First-principles data

We ran r2SCAN+rVV10 on Li1 O2 Tl3 [C2/m] and found that its calculated min. direct gap is 1.16 eV and its calculated energy gap including spin-orbit interaction is 0.90 eV.
When Cs1 Ge1 I4 Tl1 [I4mm] is calculated with HSE06 hybrid DFT, the calculated min. direct gap is 1.24 eV, the calculated energy gap including spin-orbit interaction is 1.10 eV and the calculated SOC-corrected minimum direct gap is 1.10 eV.
We ran HSE06 hybrid DFT on Co1 F9 Pb2 Rb3 [P-3m1] and found that its calculated min. direct gap is 4.86 eV and its calculated energy gap including spin-orbit interaction is 4.22 eV.
When Ag2 In2 S5 Zn1 [Cm] is calculated with HSE06 hybrid DFT, the calculated min. direct gap is 1.24 eV and the calculated energy gap including spin-orbit interaction is 1.24 eV.
When BaCuInSe3 [Cmcm] is calculated with HSE06 hybrid DFT, the calculated min. direct gap is 0.85 eV, the calculated energy gap including spin-orbit interaction is 0.78 eV and the calculated SOC-corrected minimum direct gap is 0.78 eV.
We ran HSE06 hybrid DFT on Rb2AlF5 [P4/mmm] and found that its calculated min. direct gap is 8.37 eV and its calculated energy gap including spin-orbit interaction is 8.33 eV.
We ran HSE06 hybrid DFT on F6 Tl1 V1 Zn1 [Imma] and found that its calculated min. direct gap is 3.70 eV and its calculated energy gap including spin-orbit interaction is 3.67 eV.
We ran HSE06 hybrid DFT on Cl2 I1 La1 [P21/m] and found that its calculated min. direct gap is 4.08 eV, its calculated energy gap including spin-orbit interaction is 3.83 eV and its calculated SOC-corrected minimum direct gap is 3.83 eV.